compound & case & method & remark & total EI cross section (70 eV) [Å²] & total EI cross section (100 eV) [Å²] & total EI cross section (200 eV) [Å²] & total EI cross section (500 eV) [Å²] & total EI cross section (1000 eV) [Å²] \\
\hline
gaseous Nb(OEt)5 & name: pentaethoxoniobium & binary-encounter-Bethe (BEB) theory on Hartree-Fock orbitals with an ωB97M-V threshold & not checked against measurements; Hartree-Fock's electronic state may differ from DFT's & 37.7 & 37.7 & 30.9 & 18.6 & 11.4 \\
gaseous B(NHMe)3 & name: tris(methylamino)borane & binary-encounter-Bethe (BEB) theory on Hartree-Fock orbitals with an ωB97M-V threshold & not checked against measurements & 17.6 & 17.2 & 13.8 & 8.11 & 4.92 \\
gaseous RuOBr4 & name: tetrabromooxoruthenium & binary-encounter-Bethe (BEB) theory on Hartree-Fock orbitals with an ωB97M-V threshold & not checked against measurements; Hartree-Fock's electronic state may differ from DFT's & 19.8 & 19.1 & 14.9 & 8.64 & 5.22 \\
gaseous ScH(vinyl)2 & name: hydridodivinylscandium & binary-encounter-Bethe (BEB) theory on Hartree-Fock orbitals with an ωB97M-V threshold & not checked against measurements; Hartree-Fock's electronic state may differ from DFT's & 13.8 & 13.3 & 10.4 & 6.04 & 3.65 \\
gaseous Ga(MeCp) & name: (methylcyclopentadienyl)gallium & binary-encounter-Bethe (BEB) theory on Hartree-Fock orbitals with an ωB97M-V threshold & not checked against measurements & 16.8 & 16.2 & 12.8 & 7.65 & 4.71 \\